At the revPBE0 level, YN in P63/mmc shows a theoretical E_g of 2.46 eV. Measurements on YN (Fm-3m) find a band gap of 1.5 eV.
At the optB88-vdW level, CsRb4I2Cl3 in Immm shows a theoretical E_g of 3.77 eV.
According to WC, Nb2O3 in C2/c has a D(E) averaged from about 0.2 eV below to about 0.2 eV above E_F of 0.284 states/eV per atom.
According to r²SCAN, CaAu5 in F-43m has an enthalpy of formation of -0.44 eV per atom.